Simulation summary

compound; symmetry; system; theory; remark; result
amorphous AlOF (a-AlOF); -; reaction Al* + 3 F* + 2 NH3(g) → Al vacancy + AlF3(NH3)2(g) at a top Al atom (originally bonded to 4 F and 2 O), reconstructed surface, 1.39 nm² cell; ωB97M-V//r2SCAN+rVV10; "not checked against measurements; one site of one small amorphous model"; overall reaction energy per removed atom 2.68 eV
Pca2_1 HfO2 (111) slab in vacuum (5 cation layers); -; polar c axis, coverage of 5 H2O per 45 Å² on each face; r2SCAN+rVV10; "the same calculation in HSE06 missed its lab check; some molecules are loosely bound and turn easily; sensitive to the arrangement of H; the k-mesh can miss a band edge"; "ionization energy from the bulk VBM at the positive polar surface 5.13 eV; bulk-referenced ionization potential of the negatively polarized surface 8.33 eV"
heavily hydrogen-doped SnO2 (P42/mnm) with 1.56% oxygen-site substitution (8.6×10²⁰ cm⁻³); -; neutral dopants on a regular lattice, r2SCAN cell of the dopant-free crystal; r2SCAN; the same calculation in HSE06 missed its lab check; relative change in optical effective mass due to spin-orbit coupling for the undoped host with rigid bands at the same electron density 0.0 %
model SiOCH: methylated a-SiO2, 2.8 Si-CH3 nm⁻², 1.4 OH nm⁻²; -; reaction O-H* + SiH3Cl → O-SiH2Cl* + H2, 1.45 nm² supercell; ωB97M-V//r2SCAN+rVV10; "r2SCAN+rVV10 missed its lab check on barriers; one patch of a glass that a learned potential made; the slab may have a lower form"; "activation barrier from the adsorbed state 1.65 eV; TS energy relative to separated reactants 1.18 eV"
sandwich of non-crystalline HfO2 between tungsten (110) slabs enriched in oxygen by 6.2 atoms per nm²; -; "W atom (bonded to 2 O at 2.20 to 2.34 Å and 9 W at 2.65 to 3.28 Å; in the electrode's outer plane) in a stack"; r2SCAN ΔSCF; "atoms' shifts narrowly missed their lab check; one small model of the interface; the stack has a lower, rebuilt form"; "Fermi-level-referenced W 4f7/2 binding energy (calibrated with one measured line) 31.24 eV; W 4f chemical shift from the mean binding energy in the electrode interior 0.16 eV"
gas-phase dissociative ionization e⁻ + MoOCl(OEt) → MoO(OEt)⁺ + Cl + 2 e⁻; -; -; ωB97M-V//ωB97X-D3(BJ); not checked against measurements; thermodynamic threshold energy at 0 K 11.88 eV
free pair of neutral aluminum and cobalt atoms; -; energies in the center-of-mass system, collision at zero impact parameter, lowest state found; scalar-relativistic CCSD(T); "not checked against measurements; less sure, as one determinant describes the pair poorly"; "r_min(E = 1 eV) 1.725 Å; r_min(E = 30 eV) 1.119 Å"
amorphous In-Ga-Zn-O (In:Ga:Zn = 1:2:1); -; O atom (bonded to 1 Ga and 2 Zn at 1.82 to 2.04 Å), sample 3, generated by quenching, no defect introduced; LAK on r2SCAN geometries; "such values missed their lab check; a learned potential made the glass; the sign means little, as η is near 1"; nuclear quadrupole coupling constant C_Q of ¹⁷O 4.14 MHz
Cu-doped Rh Σ5 (310)[001] symmetric tilt grain boundary (fcc); -; solute on the Rh site 1.8 Å away from the interface plane, boundary area of 0.91 nm² per solute atom; r2SCAN; this method missed its lab check; energy of the segregated solute minus that of the solute on a substitutional site in bulk Rh -0.17 eV
AlClF* → AlF* + Cl* step on the Al-terminated γ-TiAl(110) slab; -; -; harmonic transition-state theory on rev-vdW-DF2; this method missed its lab check on barriers; "log10 of the forward rate coefficient in s⁻¹ at 200 °C 8.2; log10 of the forward rate coefficient in s⁻¹ at 300 °C 9.0; log10 of the forward rate coefficient in s⁻¹ at 400 °C 9.6; log₁₀(k_−1/s⁻¹), reverse step, per site with θ = 1 for each reacting adsorbate, T = 300 °C 11.8"
4H-SiC; P6_3mc; vacancy–fluorine defect pair (V_C–F_C), 4H polytype, charge 0, spin 1/2, on the quasi-cubic site of C and the quasi-cubic site of C, about C1 symmetry, nucleus: Si with 3 C at 1.88 to 1.96 Å and 1 Si at 2.43 Å, 2.96 Å from the atom with the most spin; HSE06; -; "Voronoi atomic spin population ρ 0.033 electrons; net s-electron spin within the atom's projector augmented-wave sphere 0.006 electrons; p-projected spin magnetization within the atom's PAW sphere 0.009 electrons; Nd↑ − Nd↓ in the atom's PAW sphere 0.001 electrons"
CoCl2(10-14) slab; -; reaction Co(py)* + 2 Cl* → Co vacancy + CoCl2(py)(g) (py = pyridine) at a top Co atom (originally bonded to 5 Cl), 1.49 nm² surface cell; ωB97M-V//r2SCAN+rVV10; not checked against measurements; E_des(etch product) 3.06 eV
Ir single atom on suspended monolayer h-BN with a single V_N defect; -; adsorption from the upper side, 71 sheet atoms per supercell; r2SCAN+rVV10; -; "HOMO level, with the atom-side vacuum level as zero -5.42 eV; E_LUMO vs. vacuum level on the side with the atom -2.32 eV"
a-InGaZnO4 model prepared by cooling at 3 K/ps; -; "O atom (bonded to 2 Ga and 1 Zn; to 1 In, 2 Ga and 1 Zn without the defect; 2.56 Å from the defect) at an O vacancy (charge +2; the missing O was bonded to 1 Ga and 2 Zn; nearest metals Ga at 2.0 Å, Zn at 2.1 Å, Zn at 2.7 Å, Ga at 3.1 Å and Ga at 3.1 Å)"; HSE06 on r2SCAN geometries; "such values missed their lab check; a learned potential made the glass; the structure isn't a minimum in HSE06; includes a lasting rearrangement of the glass"; nuclear quadrupole coupling constant C_Q of ¹⁷O 6.21 MHz
formation of SiH2ClSiClF2 from SiH2Cl2 and SiF2 via gas-phase insertion; -; -; transition-state theory with Eckart tunneling on r2SCAN-D4//ωB97X-D3(BJ); "the same calculation in ωB97M-V missed its lab check on rates; may be far slower at low pressure"; "log10 k at 100 °C (high-pressure limit, k in cm³ molecule⁻¹ s⁻¹) -19.3; log10 k at 200 °C (high-pressure limit, k in cm³ molecule⁻¹ s⁻¹) -18.3; log10 k at 300 °C (high-pressure limit, k in cm³ molecule⁻¹ s⁻¹) -17.6; log10 k at 400 °C (high-pressure limit, k in cm³ molecule⁻¹ s⁻¹) -17.1"
mixed H/Br-terminated Si(100)-(2×1), made from the one-H-per-dimer-atom surface by replacing 1.7 H per nm² with Br; -; 1.18 nm² surface cell; r2SCAN+rVV10; from a provisional projection; "⟨ICOHP⟩ of Br–Si bonds, added Br bound to 1 Si -6.14 eV; ⟨ICOBI⟩(Br–Si), added Br, CN_Si = 1 0.90"
rutile (TiO2); -; platinum at an interstitial site; G0W0@r2SCAN + r2SCAN relaxation energies; "a lower state may be missing; spin-orbit coupling matters here, and is left out; less sure for a partly filled d or f shell; the host's gap is unsure; not converged with the cell's size; not checked against measurements"; (4+/2+) level relative to the valence band maximum 2.18 eV
Al1 N1; P6_3mc; Be substituting for Al at a prismatic stacking fault (PSF) on (11-20), shift vector 1/2[1-101], supercell charge -1; r2SCAN; not checked against measurements; segregation energy at the site closest to the fault plane (negative = bound) -0.157 eV
amorphous In-Ga-Zn-O (In:Ga:Zn = 3:1:2); -; "O atom (bonded to 2 In and 1 Zn; 3.42 Å from the defect) at interstitial H (charge +1; as a hydroxyl; nearest metals In at 2.5 Å, Zn at 2.5 Å, Zn at 2.5 Å, Ga at 2.7 Å and Ga at 3.0 Å)"; r2SCAN; "not checked against measurements; a learned potential made the glass; without the cell's charged background, about 0.2 eV higher per unit of positive charge; with the core hole its sign may differ"; "ΔEB(O 1s, initial state) with respect to the pristine-film O average 0.10 eV; initial-state ΔBE(O 1s) vs. the same atom without the defect 0.06 eV"
wurtzite Ga0.75Sc0.25N with Y on 16.7% of the cation sites; -; stress-free, one quasi-random Ga28Sc12Y8N48 cell; r2SCAN; not checked against measurements; "a 3.397 Å; unit-cell parameter c 5.220 Å"
amorphous In-Ga-Zn-O (In:Ga:Zn = 3:1:1); -; "Zn atom (neighbours O at 1.89, 1.95 and 1.99 Å; H at 1.76 Å; nearest metal Zn at 2.77 Å; 1.76 Å from the defect) at an O vacancy holding one H (charge -1; as H on metal; the missing O was bonded to 2 In and 1 Zn; nearest metals In at 1.6 Å, In at 2.1 Å, In at 2.2 Å, Zn at 2.6 Å and Zn at 3.1 Å)"; r2SCAN ΔSCF; "not checked against measurements; a learned potential made the glass; it may ionize in a larger cell; metals trap two of the electrons, and in HSE06 such forms are almost never as stable as charge +1; without the cell's charged background, about 0.2 eV higher per unit of positive charge"; EB(Zn 2p) − ⟨EB(Zn 2p, defect-free film)⟩ 0.86 eV
BeO; P63mc; slip by 1/3[-12-10] on (10-10), between atomic planes 1.51 Å apart, under 3% compressive strain along the plane's normal, counting the work against that constant stress; PBEsol on r2SCAN geometries; not checked against measurements; γus (normal relaxation only) 2961 mJ/m²
N DB with three Ga back bonds near the SiO2/(1-100) GaN interface; -; 0.8 Å into the GaN from interface 1, total charge 0, reaction: N• + H2 → N-H + H; RPBE; "one path at one site in one model; the products have a lower arrangement; not checked against measurements"; final-state energy relative to the isolated neutral dangling bond and gas-phase H2 0.28 eV
an interstitial H2 molecule in amorphous In-Ga-Zn oxide (In:Ga:Zn = 1:4:1); -; mean over sites beside voids; DD-PBE0; "a learned potential made the glass; not checked against measurements"; "barrier height of the easiest single hop of H2 to a new site, charge state 0 1.12 eV; lowest elementary-step barrier from H2 to a metal-bound hydrogen atom and a hydroxyl group in the 0 charge state 0.82 eV"
H-covered Ge(001)-2×1, with its top layer of Si; -; "gain peak (mostly the Si-H stretch of SiH bonded to two Ge) in the infrared difference spectrum (after less before, reacting groups only, field normal to the surface, 20 cm-1 line width) of the step H* + H* → H2(g) (with both atoms from the first of two neighbouring top atoms that aren't dimerised (SiH-H and SiH-H); each site atom also has an outer H), cell area 2.6 nm²"; r2SCAN+rVV10; "not checked against measurements; this method's intensities are noisy on Si and Ge, and weak ones by twofold or more; the product may have lower forms"; IR intensity increase ΔI per cell, as one line of the same peak height 15 km/mol
MgAl2O4 spinel; Fd-3m; nitrogen replacing oxygen; r2SCAN with HSE06 band edges; "such peaks were too low in GaN; this method missed its lab check on levels"; photoluminescence peak energy for radiative recombination of a conduction-band electron with the defect in charge state 0 2.97 eV
amorphous Si3N4 with 4.3 NH2 and 4.3 NH per nm²; -; "MoCl5 adsorbed on a full inhibitor layer of CF3COOH (bound by CF3COOH + NH2* → C2O2F3* + NH3; 3.4 per nm²), less one molecule per cell,, 1.16 nm² cell, gas at 10 Pa"; transition-state theory on HSE06-D3(BJ)//r2SCAN+rVV10; "not checked against measurements; one patch of a glass that a learned potential made; the slab has a lower form; with estimated vibrations"; log10 θeq of the intact molecule at 400 °C, neglecting reactions -5.5
B2 NiAl; Pm-3m; Ag on Al's site; r2SCAN; not checked against measurements; one third of the trace of the isotropic elastic dipole tensor, Tr(P)/3 (positive if the defect expands the lattice) 4.6 eV
Ni/Si-terminated NiSi(111) with one Si atom in the outermost plane replaced by Ir; -; off-site relaxation of Ir, indices for a cell with b < a < c; r2SCAN+rVV10 on rescaled rev-vdW-DF2 geometries; "the same calculation in rev-vdW-DF2 missed its lab check on pure metals; a host atom moved far off its site"; "substitutional energy of Ir at the Si site (μ_Ir and μ_Si from the pure solids) 1.19 eV; energy of segregation from the corresponding site 4.9 Å deep to this site (negative if favorable) -0.97 eV"
Sc-doped, O-deficient tetragonal Hf0.5Zr0.5O2 (P42/nmc) with Sc on 12.5% of cation sites and compensating vacancies on 3.12% of O sites; -; in-plane lattice fixed to the polar phase's (001) plane at 0% biaxial strain, most stable orientation of this phase, one Hf14Zr14Sc4O62 special quasirandom structure; r2SCAN+rVV10; -; "mean Born charge of scandium 3.91 e; mean Born charge of hafnium 5.24 e; mean Born charge of zirconium 5.34 e; mean Born charge of oxygen -2.64 e"
free pair of neutral zirconium and bismuth atoms; -; lowest-energy state found, with respect to the isolated atoms; scalar-relativistic PBE0; not checked against measurements; "interatomic potential at 0.8 Å 755.5 eV; interatomic potential at 0.9 Å 467.0 eV; interatomic potential at 1 Å 298.9 eV"
Pca2_1 Hf0.5Zr0.5O2 (011) slab in vacuum (6 cation layers); -; polar axis along c, alternating Hf and Zr planes, clean surfaces; r2SCAN+rVV10; "not checked against measurements; it may have no barrier to the lower form; only metastable; the k-mesh can miss a band edge"; "ionisation potential at the positive polar surface 5.68 eV; E_vac − E_VBM at the negative polar surface 6.37 eV; electron affinity (positive polarization face) 2.31 eV; electron affinity (negative polarization face) 3.00 eV; theoretical bandgap (counting any surface states) 3.4 eV"